{"formula": "reaction Ru(chd)(CO)3* → Ru(chd)(CO)2* + CO* on Ru(0001) precovered with 5.0 O per nm²", "case": "1.59 nm² cell, chd: 1,3-cyclohexadiene", "xc": "r²SCAN+rVV10//rev-vdW-DF2", "remark": "the same calculation in rev-vdW-DF2 missed its lab check on clean surfaces' barriers", "activation barrier from the adsorbed reactant [eV]": 0.30, "energy of the transition state relative to the gas-phase reactant [eV]": -3.33, "energy of the transition state less that on the clean surface, both relative to the gas [eV]": 0.84}
{"formula": "Mo(C2H5)F* dissociation into MoF* and C2H5* on Mo(110)", "xc": "RPBE//rev-vdW-DF2", "activation barrier from the adsorbed reactant [eV]": 0.59}